Q: What does transition-state theory on HSE06-D3(BJ)//r²SCAN+rVV10 give for the reaction Ga-O-H* + InMe3 → Ga-O-InMe2* + CH4 (next cycle's ligand exchange; following O-H* + GaMe3 → O-GaMe2* + CH4 and then O-GaMe2* + H2O → O-GaMe(OH)* + CH4 and then O-GaMe(OH)* + H2O → O-Ga(OH)2* + CH4; the grafted Ga is bonded to one O and one OH of the surface) on α-cristobalite SiO₂(101) surface with 4.9 single silanol groups/nm² (cell area 1.63 nm²) (remark: r2SCAN+rVV10 missed its lab check on barriers; the reference surface relaxed to a lower form; the starting fragment isn't quite the equation's)?
A: The base-10 logarithm of the forward reaction rate constant (s⁻¹) from the adsorbed complex at 100 °C is 7.9, the base-10 logarithm of the forward reaction rate constant (s⁻¹) from the adsorbed complex at 200 °C is 9.0, the base-10 logarithm of the forward reaction rate constant (s⁻¹) from the adsorbed complex at 300 °C is 9.7 and the base-10 logarithm of the forward reaction rate constant (s⁻¹) from the adsorbed complex at 400 °C is 10.1.